Computed values

Within HSE06, a neutral vacancy on the selenium sublattice (site 3 of 3) in rhombohedral Cd7 S4 Se3 (R3m) (42-atom cell) is found to have a theoretical largest E_g near the Fermi energy of 1.749 eV and a theoretical HOMO-LUMO gap of 1.749 eV.

Within r2SCAN, barium-site magnesium (site 2 of 3) in 6H-Ba4Ta2O9 (P6_3/m) (1 in 8) is found to have a theoretical largest E_g near the Fermi energy of 4.405 eV and a theoretical HOMO-LUMO gap of 4.405 eV.

Aluminum-site zinc in orthorhombic Al2 Ca1 Se4 (Cccm) (1 in 12) was studied in MS0, where its theoretical largest E_g near the Fermi energy equals 3.455 eV and its theoretical HOMO-LUMO gap equals 0.000 eV.

Within MS0, germanium-site lead (site 3 of 3) in triclinic Cu3 Ge5 K2 O14 (P-1) (1 in 5) (remark: doubtful) is found to have a theoretical largest E_g near the Fermi energy of 1.077 eV.